Simulation summary

r2SCAN ΔSCF on r2SCAN+rVV10 geometries run on bare Cu(111) slab, surface Cu atom (bonded to 9 Cu, and to Cl of the adsorbate; 0.1 Å above the adsorbate-free surface's top heavy atom; one of 4 alike) beside reacted Al2Cl6 (split into Al2Cl5 (on Cu) and Cl (on Cu)), surface coverage 1.14 nm⁻² (remark: its lab check passed, but had no case like this; other products may be lower) finished: Cu 2p3/2 binding energy (referenced to the Fermi level, calibrated to one measured line) = 932.56 eV, copper 2p3/2 core-electron binding energy shift (ΔCEBE) from the same level in the substrate = -0.24 eV, initial-state term of ΔEB(Cu 2p3/2) relative to the substrate line = -0.37 eV, Cu 2p3/2 XPS shift due to final-state effects, measured from the substrate's own peak = 0.13 eV